DFT results

formula & space group & functional & calculated minimum direct band gap [eV] \\
\hline
LuInO3 & Imma & HSE06 & 3.461 \\